DFT results

DFT-HSE06 gives the point defect O_{i} in α-quartz SiO2 (total spin moment of 1 μB in the -1 charge state and 0 μB in the -2 charge state, with a metastable structure in the -2 charge state) (remark: such energies were too low in their lab check) a vertical emission energy if radiative (electron capture at charge -1) of 0.88 eV, a vertical photoionization energy (electron release from charge -2) of 4.94 eV, a vertical emission energy if radiative (hole capture at charge -2) of 2.88 eV and a vertical photoionization energy (hole release from charge -1) of 6.94 eV.

r2SCAN+rVV10 gives Pb adatom on free-standing graphene with a divacancy (remark: not checked against measurements; the highest hop lies on one face, not in the crossing; leaving the opening costs more) a barrier to pass through the sheet from its deepest site of 1.33 eV.

r2SCAN+rVV10 predicts that HfCp(NMe2)3 adsorbed on bare RuAl(110) (1.00 intact molecules per nm²) (remark: partly dissociated, with a bond stretched by over 18%; at best metastable, as a reacted form is lower in r2SCAN+rVV10) has a largest change in Hf-N bond length on adsorption of 0.114 Å and a largest change in C-C bond length on adsorption of 0.106 Å.

ωB97X-D3(BJ) predicts that gaseous Ta(NH2)5⁻ (doublet, anion of: pentaamidotantalum) has a zero-point energy of 3.335 eV.

rev-vdW-DF2 gives an ordered monolayer of the phosphonic acid C11H25O4P (R-PO(OH)2 → RPO3H* + H*, R = 11-hydroxyundecyl, H* on a surface anion) on clean monoclinic HfO2(-111) (2.29 × 10¹⁴ molecules/cm², 1 per cell) (remark: this kind of calculation missed its lab check; protons moved, so the layer isn't quite the equation's product) a monolayer thickness (from the uncoated surface's top atom to the molecules', not counting H) of 8.2 Å.

LC-ωPBE-D3(BJ)/SMD//B3LYP-D4 with no outer waters predicts that the aqueous conversion of [In(C4H4O6)(OH)(H2O)2] (distorted octahedral, singlet, ligand bound by 1 alcohol OH and 2 carboxyl O, protonated at alcohol O and coordinated alcohol O) to [In(C4H4O6)(OH)(H2O)3] (octahedral, singlet, ligand bound by 1 alcohol OH and 1 carboxyl O, protonated at alcohol O and coordinated alcohol O) (balanced by liquid water; ligand, in any protonation state: L-tartrate) (remark: not checked against measurements) has a standard Gibbs energy change at 25 °C of 14.9 kJ/mol.

DFT-r2SCAN gives an In atom (bonded to 5 O at 2.07 to 2.37 Å) in amorphous In-Ga-Zn-O (In:Ga:Zn = 4:2:3) (melt-quench model no. 4, without defects) (remark: such values missed their lab check, which had only other elements; a learned potential made the glass) a quadrupole coupling C_Q of ¹¹⁵In of -128 MHz and a field-gradient asymmetry η of 0.82.

r2SCAN-D4//ωB97X-D3(BJ) gives the gas-phase dissociative ionization e⁻ + AlMe(iBu) → AlMe⁺ + iBu + 2 e⁻ (remark: not checked against measurements) a thermochemical threshold energy at 0 K of 9.37 eV.

harmonic transition-state theory on RPBE//rev-vdW-DF2 predicts that the reaction CH3F* → CH3* + F* on Si-terminated IrSi(011) (axes b < a < c) (remark: a structure isn't fully relaxed) has a log10 of the forward rate constant in s⁻¹ (200 °C) of 7.6, a log10 of the forward rate constant in s⁻¹ (300 °C) of 8.4, a log10 of the forward rate constant in s⁻¹ (400 °C) of 9.0, a log10 of the backward rate constant in s⁻¹ (300 °C, per site at unit coverages) of -14.2 and a log10 of the reaction probability per collision from the gas (300 °C) of -7.4.

rev-vdW-DF2 predicts that adsorbed MoO2Cl2 on Mo(111) (remark: this method missed its lab check on binding energies; some starts fell apart, so it may be short-lived) has a harmonic free energy of adsorption at 10 Pa (200 °C) of -4.71 eV, a harmonic free energy of adsorption at 10 Pa (300 °C) of -4.41 eV and a harmonic free energy of adsorption at 10 Pa (400 °C) of -4.12 eV.

PBEsol ΔSCF on r2SCAN+rVV10 geometries predicts that a surface Si atom (bonded to 4 Co; 2.9 Å below the surface's top heavy atom; one of 9 alike) of (111)-oriented CoSi2 with a bare surface ending in the atomic planes Si, Co, Si (remark: its lab check passed, but had no case like this) has a core-level Si 2p3/2 binding energy (from the Fermi level, calibrated to one measured line) of 99.52 eV and a core-level Si 2p3/2 binding-energy shift (relative to the substrate's own line) of -0.05 eV.

r2SCAN+rVV10 gives O/NiAl(110) with 8.7 O atoms nm⁻² adsorbed on the originally clean surface (0.92 nm² supercell) (remark: a rebuilt layer, which a real surface needn't reach; r2SCAN+rVV10's magnetism here may be an artefact; this method missed its lab check on level shifts) a work function of 5.23 eV and a change in work function from the unmodified surface of 0.35 eV.